Σ25 (534)[11-2] symmetric tilt grain boundary in bcc W by LAK + Landauer transport (remark: the same calculation in r2SCAN missed its lab check) => specific resistance (resistance × area) 1.54 fΩ m², mean electron reflection probability 52.9 %, ballistic Landauer conductance per unit area 0.3441 ×10¹⁵ S/m²
the hcp Ru(0001) / δ-Ni2Si(010) junction, listed from the bottom up, matched at 11:2 surface cells, strained by up to 1.8%, each crystal's close-packed rows turned from the last one's by 1° by r2SCAN + Landauer transport (remark: this method missed its lab check on sharp joins of pure metals; an idealized interface) => specific resistance (resistance × area) 1.50 fΩ m², R̄ (incident from bottom Ru) 76.8 %, mean reflection probability, electrons incident from upper Ni2Si 41.1 %, ballistic Landauer conductance per unit area 0.3930 ×10¹⁵ S/m²
Σ73 (830)[001] symmetric tilt grain boundary in fcc Cu by PBEsol + Landauer transport (remark: the same calculation in r2SCAN missed its lab check) => specific resistance (resistance × area) 0.152 fΩ m², mean electron reflection probability 14.9 %, ballistic Landauer conductance per unit area 0.9796 ×10¹⁵ S/m²
Ta-terminated rock-salt TaN(111), 11 atomic planes thick, sandwiched between CsCl-type RuAl(110), layers given from bottom to top, coincidence supercell of 8:12:8 surface cells, strain ≤ 3%, close-packed directions rotated by 7° then 7° from one crystal to the next by LAK + Landauer transport (remark: the same calculation in r2SCAN missed its lab check on sharp joins of pure metals; an idealized interface; a layer is distorted or partly rebuilt) => specific resistance (resistance × area) 4.83 fΩ m², mean electron reflection probability 86.8 %, ballistic Landauer conductance per unit area 0.1797 ×10¹⁵ S/m²
Σ61 (954)[-111] symmetric tilt grain boundary in bcc Ta by LAK + Landauer transport (remark: the same calculation in r2SCAN missed its lab check; may depend on the cell's size) => specific resistance (resistance × area) 0.557 fΩ m², mean electron reflection probability 47.8 %, ballistic Landauer conductance per unit area 0.8578 ×10¹⁵ S/m²
Σ13 (510)[001] symmetric tilt grain boundary in CsCl-type IrAl by PBEsol+SOC + Landauer transport (remark: the same calculation in r2SCAN missed its lab check on pure metals' clean boundaries; the boundary changed form in its last relaxation) => specific resistance (resistance × area) 6.76 fΩ m², mean electron reflection probability 68.3 %, ballistic Landauer conductance per unit area 0.1011 ×10¹⁵ S/m²
Σ11 (113)[1-10] symmetric tilt grain boundary in CsCl-type RuAl by r2SCAN + Landauer transport (remark: this method missed its lab check on pure metals' clean boundaries) => specific resistance (resistance × area) 0.615 fΩ m², mean electron reflection probability 45.1 %, ballistic Landauer conductance per unit area 0.7332 ×10¹⁵ S/m²
Σ89 (850)[001] symmetric tilt grain boundary in fcc Ir by r2SCAN + Landauer transport (remark: this method missed its lab check; may not be converged) => specific resistance (resistance × area) 0.507 fΩ m², mean electron reflection probability 50.8 %, ballistic Landauer conductance per unit area 1.004 ×10¹⁵ S/m²
extrinsic stacking fault on (1 1 1) with displacement vector 1/6[1 1 -2] on each of two planes in fcc Au by PBEsol+SOC + Landauer transport (remark: the same calculation in r2SCAN missed its lab check) => specific resistance (resistance × area) 0.0692 fΩ m², mean electron reflection probability 5.48 %, ballistic Landauer conductance per unit area 0.7920 ×10¹⁵ S/m²
Σ53 (720)[001] symmetric tilt grain boundary in fcc Rh by r2SCAN + Landauer transport (remark: this method missed its lab check; may not be converged) => specific resistance (resistance × area) 0.458 fΩ m², mean electron reflection probability 52.0 %, ballistic Landauer conductance per unit area 1.134 ×10¹⁵ S/m²
Σ57 (227)[1-10] symmetric tilt grain boundary in bcc Mo by r2SCAN + Landauer transport (remark: this method missed its lab check; may not be converged) => specific resistance (resistance × area) 0.905 fΩ m², mean electron reflection probability 52.6 %, ballistic Landauer conductance per unit area 0.5813 ×10¹⁵ S/m²
fcc Rh(111) / 1 atomic plane of bcc Mo(110) / fcc Rh(111) junction, lowest layer named first, shared in-plane supercell holding 6:5:6 surface cells, peak strain 3%, angle between close-packed rows across the lower interface 19°, across the upper 19°, metal on the two sides in twinned orientations by r2SCAN + Landauer transport (remark: this method missed its lab check on sharp joins of pure metals; an idealized interface; a layer is distorted or partly rebuilt; it has moments that may be an artifact) => specific resistance (resistance × area) 0.832 fΩ m², mean electron reflection probability 65.1 %, ballistic Landauer conductance per unit area 0.7821 ×10¹⁵ S/m²